Crystal; Symmetry; Case; Method; Average DOS within approximately ±0.2 eV of the Fermi level [states/eV per atom]; Spin polarisation near the Fermi level [%]; Maximum atom-resolved spin moment [μB]
CoFe₃B₄; Imm2, #44; uniaxial strain ∥ [100]: -0.5%; revPBE; 0.522; -57.59; 1.699